DFT results

rev-vdW-DF2 gives adsorbed IrO₂ on Ir(211) a minimum Ir-Ir bond length between adsorbate and surface of 2.61 Å, a smallest bond length between O of the adsorbate and Ir of the surface of 2.04 Å and a largest Ir-O bond length inside the adsorbate of 1.99 Å.